Calculated properties

bixbyite-phase In2O3(111) after hydroxylation, with 3.4 OH/nm² in bridging positions, surface In atom (bonded to 5 O, and to F of the adsorbate; 1.4 Å below the adsorbate-free surface's top heavy atom; one of 2 alike) beside the adsorbed product of the step O-H* + WF6 → O-WF5* + HF, θ = 0.56 nm⁻² by PBEsol ΔSCF on r2SCAN+rVV10 geometries (remark: its lab check passed, but had no case like this; the product may have lower forms) → E_B(In 3d5/2) − E_B(substrate In 3d5/2) 0.32 eV